Simulation summary

## A15 Nb3Si (Pm-3n)
r2SCAN results
bulk modulus: 189 GPa

## ruthenium phosphide (RuP2) (Pnnm), at the lattice parameters of FeP2
r2SCAN results
bulk modulus: 374 GPa

## magnesium iron chromium oxide (MgFeCr4O8) (Imm2), -1.5% uniaxial deformation along [100]
PBE results
remark: doubtful
density of states within about 0.4 eV of the Fermi level: 0.213 states/eV per atom
spin polarisation near the Fermi level: -99.17 %

## AgSbSeTe (P3m1), (0001)-plane biaxial strain: -1%
PBE results
volume: 26.6 Å³ per atom